compound; space group; theory; slope of Eg versus pressure [meV/GPa]; calculated volume deformation potential of the band gap aV [eV]; calculated change in the smallest direct energy gap per unit volumetric strain [eV]; relative change in magnetic moment per unit volumetric strain, (dM/M)/(dV/V); B [GPa]
Rb2CuFe(CN)6; I4/mmm, #139; r2SCAN; 105; -4.69; -4.45; 0.04; 44.7